Relaxed structures from a DFT study of these cases:
- a 2-atom Re cluster on bare RuO2(110)
- a single Re adatom on bare RuO2(110)
- a 3-atom Re cluster on bare RuO2(110)

They can include metastable forms and reference structures, such as a clean host or a free molecule. Learned potentials proposed many of the starting structures, and made any amorphous part.

A slab (O72Re3Ru36, net moment 2.6 μB), relaxed in PBEsol with the first 36 atoms held:
111
Lattice="11.253 0 0 -4.1649 10.4539 0 0 0 27.3" pbc="T T F"
O 0 0 2
O 8.684 1.742 2
O 6.114 3.484 2
O 3.544 5.227 2
O 0.975 6.969 2
O -1.595 8.711 2
O 2.367 0.725 3.229
Ru 4.342 0.871 3.229
Ru 9.968 0.871 3.229
O 6.316 1.017 3.229
O -0.202 2.467 3.229
Ru 1.772 2.613 3.229
Ru 7.399 2.613 3.229
O 3.747 2.759 3.229
O 8.481 4.21 3.229
Ru -0.797 4.356 3.229
Ru 4.829 4.356 3.229
O 1.177 4.502 3.229
O 5.912 5.952 3.229
Ru 2.259 6.098 3.229
Ru 7.886 6.098 3.229
O -1.393 6.244 3.229
O 3.342 7.694 3.229
Ru -0.31 7.84 3.229
Ru 5.316 7.84 3.229
O 7.291 7.986 3.229
O 0.772 9.437 3.229
Ru -2.88 9.582 3.229
Ru 2.747 9.582 3.229
O 4.721 9.728 3.229
O 0 0 4.457
O 8.684 1.742 4.457
O 6.114 3.484 4.457
O 3.544 5.227 4.457
O 0.975 6.969 4.457
O -1.595 8.711 4.457
O 4.33 0.849 5.117
O 1.75 2.591 5.115
O -0.818 4.32 5.115
O 7.854 6.053 5.112
O 5.297 7.83 5.125
O 2.744 9.564 5.125
O 6.684 1.581 6.335
Ru 3.036 1.734 6.322
Ru 8.63 1.698 6.348
O 4.118 3.332 6.346
Ru 0.501 3.494 6.329
O 1.563 5.089 6.323
Ru 9.147 5.195 6.322
O -1.007 6.79 6.316
Ru 6.572 6.952 6.333
O 7.689 8.518 6.31
Ru 1.459 10.425 6.336
O 1.983 0.102 6.353
Ru 6.085 3.462 6.396
O 8.054 3.583 6.397
Ru 3.521 5.213 6.387
O 5.484 5.35 6.396
Ru 0.956 6.949 6.388
O 2.921 7.093 6.4
Ru -1.593 8.667 6.382
Ru 4.019 8.701 6.36
O 0.371 8.823 6.379
O 5.122 10.286 6.367
Ru 7.11 10.376 6.35
O -0.604 1.867 6.555
O 4.334 0.864 7.52
O -0.804 4.342 7.529
O 7.853 6.064 7.54
O 1.776 2.653 7.562
O 5.312 7.842 7.566
O 2.743 9.594 7.597
O 5.996 3.464 8.332
O 3.439 5.154 8.304
O 0.889 6.873 8.308
O -1.57 8.539 8.268
O -4.035 10.294 8.282
O 8.543 1.649 8.386
Ru 10.568 1.51 8.778
Ru 4.272 0.813 9.369
Ru -0.776 4.13 9.394
Ru 7.823 6.041 9.403
O 3.259 7.601 9.438
O 2.346 0.69 9.467
Ru 1.527 2.501 9.486
O 8.442 4.154 9.528
O 0.687 9.421 9.525
O 3.651 2.649 9.612
Ru 4.703 4.322 9.628
Ru 2.173 6.014 9.584
O 5.837 5.952 9.573
O -1.516 6.143 9.605
Ru -0.399 7.771 9.611
Ru 5.187 7.833 9.562
Ru 2.762 9.453 9.555
O 6.185 0.946 9.652
Ru 7.192 2.661 9.679
O 1.08 4.386 9.677
O 7.21 7.903 9.675
Ru -2.906 9.511 9.723
Re 8.779 0.725 10.166
O 0.891 6.904 10.63
O 3.453 5.192 10.723
O 5.943 3.521 10.794
O -1.595 8.671 10.805
Re -0.049 0.367 11.108
O 8.138 1.912 11.349
O 0.899 1.845 11.383
Re 4.749 9.176 11.495
O 3 8.988 11.687
O 6.372 9.534 12.377

A slab (O72Re3Ru36, net moment 8.7 μB), relaxed in r2SCAN+rVV10 with the first 36 atoms held:
111
Lattice="11.253 0 0 -4.1649 10.4539 0 0 0 27.3" pbc="T T F"
O 0 0 2
O 8.684 1.742 2
O 6.114 3.484 2
O 3.544 5.227 2
O 0.975 6.969 2
O -1.595 8.711 2
O 2.367 0.725 3.229
Ru 4.342 0.871 3.229
Ru 9.968 0.871 3.229
O 6.316 1.017 3.229
O -0.202 2.467 3.229
Ru 1.772 2.613 3.229
Ru 7.399 2.613 3.229
O 3.747 2.759 3.229
O 8.481 4.21 3.229
Ru -0.797 4.356 3.229
Ru 4.829 4.356 3.229
O 1.177 4.502 3.229
O 5.912 5.952 3.229
Ru 2.259 6.098 3.229
Ru 7.886 6.098 3.229
O -1.393 6.244 3.229
O 3.342 7.694 3.229
Ru -0.31 7.84 3.229
Ru 5.316 7.84 3.229
O 7.291 7.986 3.229
O 0.772 9.437 3.229
Ru -2.88 9.582 3.229
Ru 2.747 9.582 3.229
O 4.721 9.728 3.229
O 0 0 4.457
O 8.684 1.742 4.457
O 6.114 3.484 4.457
O 3.544 5.227 4.457
O 0.975 6.969 4.457
O -1.595 8.711 4.457
O 4.331 0.852 5.113
O 1.747 2.585 5.11
O -0.824 4.311 5.112
O 7.847 6.043 5.109
O 5.295 7.826 5.121
O 2.74 9.563 5.119
Ru 3.037 1.735 6.341
Ru 0.501 3.487 6.344
O 1.553 5.072 6.313
Ru 9.147 5.191 6.342
O -1.018 6.774 6.314
Ru 6.569 6.949 6.348
O 7.69 8.505 6.318
O 1.989 0.107 6.379
O 6.681 1.575 6.35
Ru 8.631 1.694 6.358
O 4.111 3.326 6.353
Ru 6.083 3.462 6.412
O 8.059 3.588 6.424
Ru 3.52 5.21 6.398
O 5.484 5.359 6.416
Ru 0.954 6.941 6.395
O 2.925 7.103 6.407
Ru -1.592 8.662 6.409
Ru 4.015 8.7 6.38
O 0.378 8.829 6.389
O 5.115 10.271 6.37
Ru 1.459 10.421 6.353
Ru 7.107 10.37 6.356
O -0.601 1.866 6.584
O 4.341 0.869 7.558
O 1.778 2.663 7.598
O -0.795 4.341 7.572
O 7.852 6.06 7.584
O 5.317 7.858 7.607
O 2.748 9.604 7.631
O 3.421 5.147 8.316
O 0.882 6.846 8.318
O -1.586 8.529 8.3
O -4.066 10.258 8.283
O 8.549 1.612 8.412
O 5.984 3.464 8.357
Ru 10.586 1.489 8.805
Ru 4.266 0.809 9.403
Ru -0.758 4.13 9.434
Ru 7.839 6.038 9.441
O 2.337 0.674 9.461
Ru 1.515 2.495 9.517
O 3.252 7.612 9.457
O 8.437 4.137 9.573
Ru 2.162 6.031 9.639
O 5.825 5.955 9.629
Ru 5.194 7.811 9.583
O 0.699 9.408 9.552
Ru 2.762 9.461 9.589
O 6.177 0.961 9.723
O 3.628 2.649 9.682
Ru 7.191 2.661 9.692
Ru 4.668 4.331 9.678
O -1.497 6.121 9.688
Ru -0.365 7.748 9.662
O 7.236 7.888 9.726
Ru -2.909 9.514 9.731
O 1.083 4.392 9.781
Re 8.798 0.727 10.202
O 5.93 3.552 10.821
O 3.445 5.224 10.81
O 0.921 6.923 10.79
O -1.57 8.66 10.815
Re -0.034 0.357 11.148
O 8.154 1.909 11.374
O 0.919 1.815 11.455
Re 4.755 9.16 11.511
O 3.017 8.976 11.737
O 6.376 9.51 12.399

A slab (O72Re3Ru36, net moment 3.9 μB), relaxed in RPBE with the first 36 atoms held:
111
Lattice="11.253 0 0 -4.1649 10.4539 0 0 0 27.3" pbc="T T F"
O 0 0 2
O 8.684 1.742 2
O 6.114 3.484 2
O 3.544 5.227 2
O 0.975 6.969 2
O -1.595 8.711 2
O 2.367 0.725 3.229
Ru 4.342 0.871 3.229
Ru 9.968 0.871 3.229
O 6.316 1.017 3.229
O -0.202 2.467 3.229
Ru 1.772 2.613 3.229
Ru 7.399 2.613 3.229
O 3.747 2.759 3.229
O 8.481 4.21 3.229
Ru -0.797 4.356 3.229
Ru 4.829 4.356 3.229
O 1.177 4.502 3.229
O 5.912 5.952 3.229
Ru 2.259 6.098 3.229
Ru 7.886 6.098 3.229
O -1.393 6.244 3.229
O 3.342 7.694 3.229
Ru -0.31 7.84 3.229
Ru 5.316 7.84 3.229
O 7.291 7.986 3.229
O 0.772 9.437 3.229
Ru -2.88 9.582 3.229
Ru 2.747 9.582 3.229
O 4.721 9.728 3.229
O 0 0 4.457
O 8.684 1.742 4.457
O 6.114 3.484 4.457
O 3.544 5.227 4.457
O 0.975 6.969 4.457
O -1.595 8.711 4.457
O 4.332 0.858 5.148
O 1.743 2.593 5.152
O -0.829 4.317 5.16
O 7.86 6.066 5.161
O 5.311 7.829 5.159
O 2.757 9.575 5.156
O 1.995 0.108 6.412
O 6.684 1.596 6.414
Ru 3.037 1.738 6.394
Ru 8.634 1.714 6.417
O 4.117 3.336 6.416
Ru 0.488 3.487 6.411
O 1.554 5.08 6.38
Ru 3.521 5.223 6.436
Ru 9.146 5.208 6.411
O -0.995 6.792 6.401
Ru 6.568 6.971 6.436
O 2.936 7.113 6.447
O 7.699 8.523 6.386
Ru 4.053 8.7 6.433
O 0.389 8.829 6.448
O 5.131 10.299 6.43
Ru -4.134 10.391 6.403
Ru 1.466 10.439 6.395
Ru 6.083 3.48 6.489
O 8.053 3.601 6.479
O 5.489 5.37 6.464
Ru 0.972 6.95 6.468
Ru -1.581 8.671 6.455
O -0.606 1.864 6.638
O 4.339 0.874 7.624
O 1.759 2.638 7.678
O -0.806 4.337 7.66
O 7.853 6.088 7.688
O 5.312 7.882 7.702
O 2.782 9.595 7.675
O 3.443 5.193 8.384
O 0.943 6.883 8.442
O -1.563 8.564 8.383
O -4.01 10.325 8.396
O 6.008 3.52 8.484
O 8.545 1.667 8.559
Ru 10.481 1.432 8.983
Ru 4.296 0.852 9.497
O 2.382 0.703 9.609
Ru 1.506 2.474 9.631
Ru -0.771 4.136 9.556
Ru 7.82 6.075 9.582
Ru 2.809 9.458 9.62
O 6.218 0.973 9.734
O 8.442 4.173 9.73
Ru -0.335 7.761 9.738
O 0.722 9.439 9.68
O 3.632 2.706 9.76
Ru 4.636 4.416 9.821
Ru 2.27 5.969 9.813
O 5.814 6.035 9.787
O -1.484 6.148 9.768
O 3.301 7.628 9.774
Ru 7.182 2.691 9.868
O 1.099 4.37 9.865
O 7.262 7.947 9.923
Ru 5.234 7.992 9.923
Ru -2.818 9.518 9.919
Re 8.71 0.597 10.469
O 0.947 6.876 10.825
O 5.91 3.555 10.96
O -1.532 8.676 11.015
O 3.468 5.203 11.137
Re 0.048 0.448 11.259
O 8.062 1.85 11.602
O 0.95 1.901 11.738
Re 4.962 9.134 12.002
O 6.661 9.605 12.651
O 3.516 8.645 12.793
